| Formula | Space group | System | Functional | Result |
|---|---|---|---|---|
| orthorhombic CoNiAg$_{14}$ | Cmmm | - | mBEEF | net magnetization 0.12 μB/atom |
| tetragonal Ni$_2$CuAl$_3$ | P4/mmm | - | HSE03 | density of states within about 0.2 eV of the Fermi energy 0.249 states/eV per atom |
| triclinic CdHgZnS$_3$ | P1 | neutral sulfur vacancy defect (site 2 of 4), calculated in a cell of 24 atoms | rev-vdW-DF2 | average nearest-neighbor outward relaxation at the defect site -0.248 angstrom; largest host-atom relaxation distance 1.640 angstrom |
| GdCu | - | thin (110)-oriented layer, roughly 12 Å in thickness, outermost Cu sites occupied by In | DFT-PBEsol | theoretical band gap E$_g$ 0.00 eV |
| monoclinic Zr$_3$Ta$_2$Ti$_3$Si$_8$ | Pm | - | r2SCAN-L | density of states within about 0.4 eV of the Fermi energy 0.482 states/eV per atom |
| tetragonal Ti$_5$Cu$_3$ | P4/mmm | niobium substituting for titanium (site 2 of 3), site fraction 1/20 | DFT-PBEsol | density of states within about 0.4 eV of the Fermi energy 0.957 states/eV per atom |
| tetragonal PdCrO$_4$ | I4$_1$md | (110) face, 6.7 Å thick film | DFT-HSE06 | maximum spin magnetic moment on a single atom 1.751 μ_B |
| monoclinic Cs$_2$BaCd$_2$Se$_4$ | C2/m | sulfur substituting for selenium (3-fold site), site fraction 1/12 | DFT-r2SCAN | substitutional energy 0.02 eV |
| Fr$_4$OCl$_2$ | - | thin (100)-oriented layer, ≈14-Å-thick layer, indices in the ordered crystal's lattice basis | DFT-HSE06 | VBM depth below vacuum 2.70 eV |
| rhombohedral Y$_8$GeP$_3$Se$_4$ | R$\bar{3}$m | - | DFT-r2SCAN | lattice parameter a 8.107 angstrom; c-axis length 20.10 angstrom |
| monoclinic Y$_5$Ta$_2$O$_{12}$ | C2/m | - | DFT-PBEsol | formation energy from the elements -3.46 eV/atom |
| VWPd4 | P4/mmm | (110) surface, 7.7 Å film | DFT-r2SCAN | surface energy per unit area 2.19 J/m^2 |